Simulation summary

[HSE06] GaN, O_{i} defect, charge -1, spin 1/2, about Cs symmetry, nucleus: Ga with 4 N at 1.94 to 2.01 Å and 1 O at 2.11 Å, 1.94 Å from the atom with the most spin, mean of 2 alike (remark: this charge is never the stable one; the isotropic part lacks core polarization): isotropic hf interaction constant a of ⁶⁹Ga = -57.9 MHz, anisotropic part (A∥ − a_iso)/2 of the ⁶⁹Ga hyperfine interaction = 2.38 MHz